DFT results

compound  space group  system  theory  remark  result
4H-SiC  P63mc  Cl on C's site next to interstitial O, 4H polytype, charge +1, Cs symmetry, local vibrational mode: the only one, an asymmetric Si-O-Si stretch  DFT (r2SCAN)  the structure may be metastable in r2SCAN; may depend on the cell's size and k-points  Δω_harm (¹⁶O → ¹⁸O at the defect O) -42.5 cm^-1
zinc-blende AlAs  -  (H_i–O_As) defect complex, charge +2, Cs symmetry, local vibrational mode: the highest of 7, mainly a stretch of O-H  DFT (r2SCAN)  -  harmonic frequency shift on replacing the defect's hydrogen with deuterium -951.4 cm^-1; harmonic H/D frequency ratio with the defect's H replaced by D 1.374; Δω_harm (¹⁶O → ¹⁸O at the defect O) -11.2 cm^-1